{"compound": "adsorbate-free W(110)", "system": "one impact of a neutral 50 eV Ar atom, incident along the normal, on a line that passes 0.87 Å from W at the top and 0.84 Å from W 2.1 Å below the top, slab at 0 K", "method": "r²SCAN molecular dynamics", "remark": "one trajectory, not a mean", "kinetic energy of the atoms that stay (at the run's end, after 373 fs) [eV]": 5.45, "gain in potential energy (at the run's end, after 373 fs) [eV]": 7.21, "energy carried off by the damping that stands for the surrounding solid (at the run's end, after 373 fs) [eV]": 10.99}
{"compound": "rearranged form of amorphous SiO2 with F", "system": "one impact of a neutral 25 eV Cl atom, incident along the normal, on a line that passes 0.56 Å from F 1.4 Å below the top and 0.92 Å from Si 2.3 Å below the top, slab at 0 K", "method": "r²SCAN molecular dynamics", "remark": "the slab is thin for this impact; one trajectory, not a mean; a learned potential made the glass", "kinetic energy of the atoms that stay (at the run's end, after 246 fs) [eV]": 5.60, "gain in potential energy (at the run's end, after 246 fs) [eV]": 10.16, "energy carried off by the damping that stands for the surrounding solid (at the run's end, after 246 fs) [eV]": 9.18}